Ag2O3 (Fdd2), (100)-plane biaxial strain: -3%, cell clamped out of plane by MACE-MPA-0 (machine-learned potential) => energy relative to the unstrained structure 11.57 meV/atom, avg. in-plane stress (+ = tension) -5.021 GPa